First-principles data

Q: What does DFT (r2SCAN) give for cubic YW4Cu3O12 (space group Im-3)?
A: The DOS near EF (about ±0.4 eV) is 0.441 states/eV per atom, the isotropic shear modulus μ (Hill approximation) is 50.78 GPa, the VRH-averaged elastic modulus E is 141.6 GPa, the single-crystal elastic constant C11 is 422.3 GPa, the single-crystal elastic constant C12 is 121.8 GPa and the single-crystal elastic constant C44 is 19.43 GPa.

Q: What does DFT-LDA give for orthorhombic Al3N2As (space group Cmc21) (remark: doubtful)?
A: The hole eff. mass (directional harmonic avg.) is 0.901 m_e.

Task: estimate the DFT (PBEsol) result for tetragonal Ru8Ag (space group I4/mmm).
Answer: volume per atom 13.7 Å^3/atom

Q: What does hybrid DFT (HSE06) give for CdPb3S2SeTe (space group I4mm) (on the lattice of MgPb3S2SeTe)?
A: The calculated electronic band gap is 0.25 eV.

Task: estimate the DFT (r2SCAN) result for tetragonal CaPt2AlGa (space group P4/nmm) (remark: without LO-TO splitting).
Answer: maximum zone-center phonon frequency (no LO-TO splitting) 331 1/cm

Task: estimate the HSE06+BSE result for tetragonal Ga2S2Te (space group I41md) (+1% uniaxial strain along [100]).
Answer: Eb (lowest direct exciton) 0.371 eV and refractive index n at 589 nm with electron-hole interaction 2.734

Task: estimate the DFT (PBEsol) result for monoclinic Ti2NbAl9 (space group C2/m) (+2% biaxial strain in the (001) plane).
Answer: volume per atom 16.1 Å^3/atom

Task: estimate the DFT (PBEsol) result for orthorhombic Hf2OF5 (space group Immm) (remark: doubtful: two programs disagree under PBEsol).
Answer: formation energy per atom -3.41 eV atom⁻¹